| formula | space group | case | method | remark | result |
|---|---|---|---|---|---|
| beta-gallium oxide | C2/m | S-on-O substitution next to a S-on-O substitution, charge +2, on the O site with 3 Ga at 1.84 to 1.94 Å, atom: O with 4 Ga at 1.90 to 2.09 Å, 3.0 Å from the defect | HSE06 ΔSCF on r2SCAN geometries | such values missed their lab check | O 1s core-level shift relative to the same site in the perfect crystal 0.80 eV; ΔE<sub>B</sub>(O 1s) relative to the perfect-crystal O site average 0.90 eV |
| amorphous In-Ga-Zn-O (In:Ga:Zn = 1:1:4) | - | hydroxyl's O at interstitial H (charge -1; with two electrons trapped on metals) | HSE06 ΔSCF on r2SCAN geometries | a learned potential made the glass; without the cell's charged background, about 0.2 eV higher per unit of positive charge; most sites may ionize in a larger cell; some sites aren't minima in HSE06; some sites include a lasting rearrangement of the glass; most sites are probably less stable than at charge +1 | mean O 1s core-level binding-energy shift over the 7 sites bonded to 3 Zn (relative to the O mean in the defect-free film) 1.13 eV |
| monoclinic HfO2(001) on amorphous SiO2 | - | O atom (bonded to 2 Si at 1.57 to 1.76 Å with an angle of 133°; 2.3 Å from the defect's centre; 5.0 Å into the amorphous SiO2 from the interface) at interstitial H (charge -1; 4.7 Å into the amorphous SiO2 from the interface) in a stack | HSE06 ΔSCF | atoms' shifts narrowly missed their lab check; one small model of the interface; includes this model's interface dipole | O 1s binding energy shift with respect to the average peak position within the monoclinic HfO<sub>2</sub> without the defect -0.97 eV |
| amorphous ZrO2 on amorphous Al2O3 | - | O atom (bonded to 1 Al at 1.82 Å and 2 Zr at 2.09 to 2.11 Å; 0.2 Å from the defect's centre; at the interface) at an O vacancy (charge +1; spin moment 1 μB; 0.1 Å into the amorphous Al2O3 from the interface) in a stack | HSE06 ΔSCF | atoms' shifts narrowly missed their lab check; one small model of the interface; the mean of any spin-split line; atoms move off their sites; the defect has rebonded away from its first site | O 1s BE shift (reference: mean peak position inside the amorphous ZrO<sub>2</sub>, defect absent) 0.76 eV |
| amorphous In-Zn oxide (In:Zn = 1:1) | - | O atom (neighbours Zn at 1.87 Å (which has 3 O), Zn at 1.94 Å (4 O), Zn at 2.03 Å (4 O), Zn at 2.14 Å (4 O); 2.28 Å from the defect) at an O vacancy (charge +2; the missing O was bonded to 1 In and 2 Zn; nearest metals Zn at 2.1 Å, Zn at 2.1 Å, In at 2.5 Å, In at 3.4 Å and Zn at 3.5 Å) | r2SCAN ΔSCF | not checked against measurements; a learned potential made the glass; without the cell's charged background, about 0.2 eV higher per unit of positive charge | O 1s core-level shift (CLS) from the mean O binding energy in the pristine film 0.60 eV |
| hydroxylated wurtzite ZnO(0001), with 5.6 bridging OH per nm² | - | O atom (bonded to C; 4.7 Å above the adsorbate-free surface's top heavy atom) of intact adsorbed Mo(CO)6, coverage 0.92 per nm² | HSE06 ΔSCF on r2SCAN+rVV10 geometries | not checked against measurements; the slab has an unscreened polarization field; a bond of the surface opens | shift in O 1s binding energy from O bonded to C in gaseous hexacarbonylmolybdenum -4.02 eV |
| amorphous In-Ga-Zn-O (In:Ga:Zn = 1:2:1) | - | O atom (of a hydroxyl; neighbours Ga at 1.93 Å (which has 4 O), Zn at 1.98 Å (4 O), In at 2.43 Å (6 O); H at 0.985 Å; 0.99 Å from the defect) at an O vacancy holding two H (charge +2; as one H on metal and a hydroxyl; the missing O was bonded to 2 Ga and 1 Zn; nearest metals Ga at 1.6 Å, Zn at 2.7 Å, Ga at 2.8 Å, Ga at 2.8 Å and Ga at 3.1 Å) | HSE06 ΔSCF on r2SCAN geometries | a learned potential made the glass; without the cell's charged background, about 0.2 eV higher per unit of positive charge | O 1s core-level shift (CLS) from the mean O binding energy in the pristine film 1.88 eV |
| HfO<sub>2</sub>/SiO<sub>2</sub> gate stack on Si(110) | - | O atom (bonded to 2 Si at 1.62 Å with an angle of 138°; 3.3 Å from the defect's centre; 0.3 Å into the amorphous HfO2 from the SiO2/HfO2 interface nearest the channel's lower face) at interstitial H (charge +1; 1.2 Å into the amorphous HfO2 from the SiO2/HfO2 interface nearest the channel's lower face) in a stack | PBEsol ΔSCF on HSE06 geometries | atoms' shifts narrowly missed their lab check; one small model of the interface | O 1s core-level shift relative to the same atom in the defect-free structure 0.29 eV; initial-state term of ΔE<sub>B</sub>(O 1s) relative to the same atom in the defect-free model 0.32 eV; O 1s chemical shift due to final-state effects, relative to the same atom in the defect-free system -0.03 eV |
| HfO<sub>2</sub>/SiO<sub>2</sub>/strained-Si<sub>0.5</sub>Ge<sub>0.5</sub>(001) stack (Si in-plane lattice parameter) | - | O atom (bonded to 3 Hf at 2.08 to 2.16 Å; 4.3 Å into the amorphous HfO2 from the SiO2/HfO2 interface nearest the channel's upper face) in a stack | HSE06 ΔSCF | atoms' shifts narrowly missed their lab check; one small model of the interface; the alloy is an ordered stand-in; includes this model's interface dipole | shift in oxygen 1s binding energy from the average for atoms inside the amorphous SiO<sub>2</sub> layer atop the channel -1.68 eV |
| amorphous indium-gallium oxide (1:2 In:Ga) | - | O atom (neighbours Ga at 1.80 Å (which has 4 O), In at 2.09 Å (5 O), In at 2.17 Å (6 O); 2.52 Å from the defect) at an O vacancy holding one H (charge -1; as H on metal; the missing O was bonded to 1 In and 3 Ga; nearest metals Ga at 1.4 Å, Ga at 2.0 Å, Ga at 2.3 Å, In at 3.1 Å and Ga at 3.3 Å) | LAK ΔSCF on r2SCAN geometries | not checked against measurements; a learned potential made the glass; metals trap two of the electrons, and in HSE06 such forms are almost never as stable as charge +1; without the cell's charged background, about 0.2 eV higher per unit of positive charge | O 1s core-level shift (CLS) from the mean O binding energy in the pristine film -0.99 eV |
| hexagonal lanthanum oxide | P-3m1 | interstitial H next to a Si-on-La substitution, charge +2, atom: O with 1 H at 0.98 Å and 5 La at 2.61 to 2.82 Å, 1.0 Å from the defect | HSE06 ΔSCF on r2SCAN geometries | such values missed their lab check | O 1s core-level shift relative to the same site in the perfect crystal 2.74 eV; ΔE<sub>B</sub>(O 1s) relative to the perfect-crystal O site average 2.48 eV |
| monoclinic zirconia | P2<sub>1</sub>/c | Sr-on-Zr substitution next to a Ge-on-Zr substitution, charge -2, atom: O with 1 Ge at 1.81 Å, 1 Zr at 2.10 Å and 1 Sr at 2.39 Å, 1.8 Å from the defect | PBEsol ΔSCF on r2SCAN geometries | such values missed their lab check | O 1s core-level shift relative to the same site in the perfect crystal -0.55 eV; ΔE<sub>B</sub>(O 1s) relative to the perfect-crystal O site average -0.77 eV |